First-principles data

When interstitial H in amorphous In-Ga-Zn oxide (In:Ga:Zn = 2:1:3) is calculated with hybrid DFT (HSE06) (remark: a learned potential made the glass; not checked against measurements; the RPA puts such levels lower in energy), the site-to-site spread (1σ) in the (+1/-1) defect level with only the hydride included in charge state -1 is 0.17 eV.